Calculated properties

At the DFT (r2SCAN) level, Cu$_{12}$Ga$_{3}$Ge (#123) shows a mean Bader effective charge Q$_{B}$ of Cu of -0.05 e, a mean Bader effective charge Q$_{B}$ of Ga of 0.24 e and a mean Bader effective charge Q$_{B}$ of Ge of -0.12 e.